Computed values

* SiGe [Ama2], neutral Si vacancy (next to 1 Ge and 3 Si), 32-atom cell, Ge-rich: DFT-LDA (remark: doubtful: a label or description may not fit the structure that was computed) energy of formation 2.5 eV
* Y<sub>2</sub>Sc<sub>2</sub>InN<sub>5</sub> [C2/m, No. 12], Sc<sub>Y</sub><sup>0</sup> center, 30-atom cell, from the pure elements: DFT-LDA (remark: doubtful: it includes the strain energy of another functional's geometry) energy of formation 0.0 eV
* TiTaNb<sub>2</sub>C<sub>4</sub> [P4mm, No. 99]: r2SCAN+rVV10+SOC N(E) within ~0.4 eV of E<sub>F</sub> 0.319 states/eV per atom
* Sn<sub>5</sub>Si<sub>3</sub> [P-43m, No. 215]: r2SCAN meta-GGA (remark: doubtful: it includes the strain energy of another functional's geometry) E<sub>form</sub> 0.1 eV/atom
* Hg3SeTe2 [P3m1], (11-20) surface, 9.1 Å film: HSE06 hybrid DFT calculated VBM–CBM gap 1.2 eV
* HfSSe [P2/m, No. 10], 2D sheet, 3 layers: rev-vdW-DF2 ionization potential (IP) 5.9 eV
* Na<sub>2</sub>Au [I4/mcm, No. 140], (101) slab, 6.5 Å film: r2SCAN+SOC (remark: doubtful: it includes the strain energy of another functional's geometry) surface energy σ 0.4 J/m²
* MnZnOTe [P3m1, No. 156], (11-20) slab, 5.9 Å film: LDA+U CBM depth below vacuum 4.1 eV
* NaH<sub>2</sub>As<sub>3</sub>O<sub>9</sub> [P-1, No. 2], V<sub>As</sub><sup>0</sup> center (site 1 of 3), 30-atom cell: GGA-PBEsol total spin moment m<sub>s</sub> of the cell 3 μB
* Sb<sub>2</sub>Ga<sub>2</sub>YN<sub>5</sub> [I-4m2, No. 119]: PET-OMAD-S (machine-learned potential) ω<sub>max</sub>(Γ) of the simulation cell 544.1 cm-1
* GaSb, (110) slab, 8.8 Å film: PET-OMat-S+D3(BJ) (machine-learned potential) surface energy σ 0.7 J/m²
* HfTi<sub>3</sub>O<sub>8</sub> [Cm, No. 8], Bi<sub>Ti</sub> center (site 1 of 3), 1 in 9: GGA-PBEsol a-axis lattice constant 10.72 Å, lattice constant b 3.881 Å, lattice parameter c 7.704 Å, average distance from the dopant site to its 6 nearest neighbors 2.177 Å, change in average atomic volume 3.964 %
* rock-salt HfC: DFT-LDA VRH Poisson's ratio 0.203, aggregate compressional wave velocity V<sub>P</sub> 6.359 km/s, aggregate shear-wave velocity V<sub>S</sub> 3.883 km/s, Debye temperature derived from elastic moduli 557.7 K [measured: Poisson's ratio 0.17 (rock salt), Debye temperature 553 K (from elastic constants, per gram-atom basis, average or preferred value)]
* RbCdHg<sub>3</sub>As<sub>3</sub> [Pmm2, No. 25]: GGA-PBE (remark: doubtful: the cell and its end members may not have kept one structure) energy relative to the composition-weighted average of RbHg<sub>4</sub>As<sub>3</sub> and RbCd<sub>4</sub>As<sub>3</sub> in their P4/mmm forms 26.45 meV per atom
* γ-Ge<sub>3</sub>N<sub>4</sub> [Fd-3m, No. 227], V<sub>N</sub><sup>0</sup> center, 28-atom cell, Ge-rich: MACE-MPA-0 (machine-learned potential) energy of formation 1.9 eV
* NbW<sub>3</sub>S<sub>8</sub> [Cm, No. 8], 2D sheet, 1 layer: r2SCAN+rVV10 work function Φ 5.9 eV